Computed values

Y2Rh3Ir2B4 (space group Fmmm, no. 69); DFT-r2SCAN; resistivity × MFP, worst axis 36.5 ×10⁻¹⁶ Ω m²